Simulation summary

compound, space group, case, functional, remark, ²⁷Al isotropic hyperfine coupling constant [MHz], ²⁷Al anisotropic hyperfine constant b (A∥ = a + 2b) [MHz]
α-aluminum(III) oxide, -, "Ir_i center, charge +2, spin 1/2, about Ci symmetry, nucleus: Al with 6 O at 1.78 to 2.15 Å, 2.29 Å from the atom with the most spin, mean of 2 alike", DD-PBE0 on HSE06 geometries, the isotropic part lacks core polarization, -11.8, 0.84
wurtzite AlN, P63mc, "Hf on Al's site next to Y on Al's site, charge 0, spin 1/2, about C1 symmetry, nucleus: Al with 4 N at 1.86 to 1.90 Å, 3.14 Å from the atom with the most spin", HSE06, the isotropic part lacks core polarization, 14.9, 0.84